When a full inhibitor layer of 1-hexene (bound by BuCHCH2 → BuCHCH2*) on bare molybdenum(110) (1.54 nm² cell, 3.3 molecules per nm²) is calculated with r2SCAN+rVV10 (remark: another form of the layer is likelier), the widest pinhole diameter upon removal of the most weakly adsorbed molecule is 3.6 Å, the covered area fraction (van der Waals spheres) is 0.94, the diameter of the largest gap in the layer is 1.2 Å and the mean height of the topmost atoms of the molecules above the surface is 6.2 Å.

When a full inhibitor layer of butanethiol (bound by BuSH → C4H9S* + ½ H2) on W(110), with half a layer of O in threefold hollows (2×1) (1.70 nm² cell, 5.3 molecules per nm²) is calculated with r2SCAN+rVV10, the widest pinhole diameter upon removal of the most weakly adsorbed molecule is 2.2 Å, the covered area fraction (van der Waals spheres) is 0.99, the diameter of the largest gap in the layer is 0.4 Å and the mean height of the topmost atoms of the molecules above the surface is 6.5 Å.

When a full inhibitor layer of dichlorodimethylsilane (bound by SiMe2Cl2 → SiC2H6Cl* + Cl*) on bare copper(111) (1.48 nm² cell, 2.0 molecules per nm²) is calculated with r2SCAN+rVV10 (remark: this layer may not form), the widest pinhole diameter upon removal of the most weakly adsorbed molecule is 6.6 Å, the covered area fraction (van der Waals spheres) is 0.86, the diameter of the largest gap in the layer is 1.3 Å and the mean height of the topmost atoms of the molecules above the surface is 4.1 Å.